{"formula": "rhombohedral Sb2Te3", "sg": "R-3m", "case": "W at an interstitial site, chemical potentials referenced to the elemental phases", "xc": "DFT-HSE06", "remark": "an unsure finite-size correction; a lower state may be missing; a hybrid suits this metal reservoir poorly; not checked against measurements", "formation energy with Fermi level in mid gap [eV]": 2.72, "most stable charge with Fermi level in mid gap [e]": 0.00, "formation energy with Fermi level at valence band top (charge +2) [eV]": 2.45, "formation energy with Fermi level at valence band top (charge 0) [eV]": 2.72}
{"formula": "hydroxylated m-ZrO2(-111) with 4.5 bridging OH/nm²", "case": "band of the Hf-O stretch of O bonded to Hf and three Zr (mixed with the Zr-O stretch of O bonded to Hf and three Zr; Hf-O stretch of OH bonded to Hf and two Zr; one mode per cell) at the reacting site after the step O-HfCl3* + H2O → O-HfCl2(OH)* + HCl (earlier: HfCl4 binds at O-H and loses Cl as HCl), supercell cross-section 1.3 nm²", "xc": "rev-vdW-DF2", "remark": "not checked against measurements; the product may have lower forms; less sure, as it couples to atoms that were held", "infrared intensity (per cell, field normal to the surface) [km/mol]": 4.5}
{"formula": "cubic Al3Sc", "sg": "Pm-3m", "case": "random substitution of aluminum by phosphorus, Al-site fraction 4%, overall site fraction 2.9/100", "xc": "r²SCAN on PBEsol geometries", "rough share of the projected density of states at the Fermi level (on Sc) [%]": 66, "rough share of the projected density of states at the Fermi level (on Al) [%]": 31, "rough share of the projected density of states at the Fermi level (on P) [%]": 3}
{"formula": "6-layer WS2 film with stacking AbA BcB AbA CaC AbA BcB, lettered from the bottom", "case": "site order: bottom to top, uppercase = anion", "xc": "r²SCAN+rVV10", "remark": "not checked against measurements", "valence band maximum relative to the vacuum above (at Γ) [eV]": -5.357, "share of the valence band maximum on layer 1 from the bottom [%]": 7, "share of the valence band maximum on layer 2 from the bottom [%]": 29, "share of the valence band maximum on layer 3 from the bottom [%]": 32, "share of the valence band maximum on layer 4 from the bottom [%]": 19, "share of the valence band maximum on layer 5 from the bottom [%]": 11}
{"formula": "amorphous In-Ga oxide (In:Ga = 1:2)", "case": "In atom (with a share of the trapped electrons; neighbours O at 2.13, 2.18, 2.23, 2.25 and 2.55 Å; nearest metal In at 2.86 Å; 4.11 Å from the defect) at an O vacancy holding one H (charge -1; as H on metal; the missing O was bonded to 3 Ga; nearest metals Ga at 1.9 Å, Ga at 2.1 Å, Ga at 2.4 Å, Ga at 2.7 Å and Ga at 3.4 Å)", "xc": "DFT-r2SCAN", "remark": "not checked against measurements; a learned potential made the glass; it may ionize in a larger cell; metals trap two of the electrons, and in HSE06 such forms are almost never as stable as charge +1; without the cell's charged background, about 0.2 eV higher per unit of positive charge; with the core hole its sign may differ", "initial-state In 1s binding-energy shift (relative to its element's mean in the defect-free film) [eV]": -0.01, "initial-state In 1s binding-energy shift (relative to the same atom without the defect) [eV]": -0.21}
{"formula": "a shorted capacitor of polar (Pca21) Hf0.5Zr0.5O2 (001) between Si-ended CoSi2(001) electrodes", "case": "8 cation planes thick, ordered alloy, fluorite-type CoSi2 strained to fit the film, abrupt single-domain model, polarization counted from cubic fluorite, with 1/2 O removed for each outermost cation at its top interface, polarized toward the top interface, planes counted from the interface that the polarization points away from", "xc": "r²SCAN+rVV10", "remark": "not checked against measurements; the electrode is strained by up to 5.1%", "mean cation Bader charge in cation plane 7 [e]": 2.66, "mean cation Bader charge in cation plane 8 [e]": 2.14}
{"formula": "amorphous phase of In-Ga-Zn-O with 1:3:6 cation stoichiometry", "case": "O atom (of a hydroxyl; neighbours Ga at 1.89 Å (which has 4 O), Zn at 2.10 Å (5 O), Zn at 2.21 Å (4 O); H at 0.977 Å; 0.98 Å from the defect) at interstitial H (charge +1; as a hydroxyl; nearest metals Zn at 2.3 Å, Ga at 2.5 Å, Ga at 2.6 Å, Zn at 2.7 Å and Ga at 3.1 Å)", "xc": "r²SCAN ΔSCF", "remark": "a learned potential made the glass; without the cell's charged background, about 0.2 eV higher per unit of positive charge", "core-level O 1s binding-energy shift (relative to its element's mean in the defect-free film) [eV]": 2.17}
{"formula": "low quartz (SiO2)", "case": "Al substituting for Si neighboring B substituting for Si, most stable configuration of each charge state", "xc": "DFT-r2SCAN", "remark": "not checked against measurements", "relaxation volume (charge -1, Fermi level at the valence band top) [Å³]": -2.3, "relaxation volume (charge -1, Fermi level at the conduction band bottom) [Å³]": -17.2}